Calculated properties

B1 ZnO was studied in PBE+D3(BJ), where its total energy per atom referenced to the zinc-blende (B3) structure equals 13.12 meV atom⁻¹.